Calculated properties

Crystal	Symmetry	Case	Method	Result
Na$_2$Si$_2$S$_5$	Cmcm	gap: HSE06, wavelength: 589, thickness: 500	an independent-particle absorption spectrum (r2SCAN, shifted to HSE06's gap)	computed optical absorption edge minus bandgap 0.20 eV; optical constant n at 589 nm 2.10; optical anisotropy Δn (589 nm) 0.028
PdSeS	P2$_1$	gap: HSE06, wavelength: 2000, thickness: 500	an independent-particle absorption spectrum (r2SCAN+rVV10, shifted to HSE06's gap)	computed optical absorption edge minus bandgap 0.39 eV; spread in the absorption edge across light polarizations 0.46 eV; linear absorption coefficient at a wavelength of 2000 nm 0.00 per μm; photovoltaic efficiency limit for an absorber thickness of 500 nm 20.2 %; optical constant n at 2000 nm 3.38; optical anisotropy Δn (2000 nm) 0.938
SrAgTeF	P4/nmm	gap: G0W0, wavelength: 450, thickness: 500	an independent-particle absorption spectrum (r2SCAN, shifted to G0W0's gap)	computed optical absorption edge minus bandgap 0.03 eV; optical constant n at 450 nm 2.75; optical anisotropy Δn (450 nm) 0.126
CdSnSeBr$_2$	Cmcm	gap: G0W0, wavelength: 589, thickness: 500	an independent-particle absorption spectrum (r2SCAN+rVV10, shifted to G0W0's gap)	computed optical absorption edge minus bandgap 0.18 eV; spread in the absorption edge across light polarizations 0.14 eV; linear absorption coefficient at a wavelength of 589 nm 0.00 per μm; photovoltaic efficiency limit for an absorber thickness of 500 nm 1.4 %; optical constant n at 589 nm 2.54; optical anisotropy Δn (589 nm) 0.091